DFT (PBEsol) gives tetragonal NaAgS (space group P4/nmm) a volume of 19.1 Å³ per atom. DFT-LDA gives AuAsCO (space group P21/m) a frequency of the lowest Γ-point optical mode (negative values denote imaginary frequencies) of 34.38 cm⁻¹. DFT (PBEsol) predicts that orthorhombic Nb3CuAu2Zn6 (space group Cmmm) (uniaxially strained by -2.4% along [010]) has a N(E) within ~0.4 eV of EF of 0.409 states/eV per atom and an axial stress under uniaxial loading (tensile positive) of -2.066 GPa. HSE06 hybrid DFT gives orthorhombic Ba2Cu3S5 (space group Cmmm) a N(E) within ~0.2 eV of EF of 0.233 states/eV per atom. rev-vdW-DF2 predicts that rhombohedral AlSe (space group R-3m) (lattice fixed to that of AlTe) (remark: without LO-TO splitting) has a top zone-centre optical mode of 412 cm⁻¹. r²SCAN+rVV10 predicts that orthorhombic Ir2CrGaO8 (space group Immm) has a magnetic moment per atom of 0.06 μB/atom. DFT (PBEsol) predicts that orthorhombic Zr3MoSi2 (space group Fmm2) has a volume of 17.4 Å³ per atom. rigid-ion Morse (force field) predicts that monoclinic MgSnO3 (space group P2_1/m) (uniaxially strained by -0.8% along [010]) has an energy relative to the unstrained structure of 0.562 meV per atom and an axial stress under uniaxial loading (tensile positive) of -1.730 GPa. DFT (PBEsol) gives monoclinic GaIn3P3Sb (space group Cm) a volume of 26.1 Å³ per atom. GFN1-xTB (tight binding) gives Al4P2AsSb (space group I-4) a θD from the mean sound velocity of 357.7 K. WC predicts that Mg2Zn2Se3Te (space group R3m) has a computed VBM–CBM gap of 0.74 eV. r2SCAN meta-GGA predicts that Na4AuIBrCl (space group P2/m) has a volume of 27.1 Å³ per atom. MACE-MPA-0 (machine-learned potential) gives tetragonal CuAl3As2Te2 (space group P-4m2) a volume of 25.6 Å³ per atom. r2SCAN meta-GGA gives SbAsO4 (space group I41md) (on the lattice of RuAsO4) a computed lowest direct bandgap of 2.399 eV. HSE06+BSE gives monoclinic SrHfV2O8 (space group C2/m) a binding energy Eb of the lowest-energy direct exciton of 1.365 eV, an energy of the first bright exciton of 3.449 eV and a BSE refractive index at 589 nm of 2.034. r2SCAN meta-GGA gives monoclinic Y2ScPt6Pd3 (space group C2/m) (biaxial ε∥ = -1.5%, (010) plane) a largest Y–ligand distance in the first coordination shell of 2.895 Å and an out-of-plane strain normal to (010) of 1.393 %.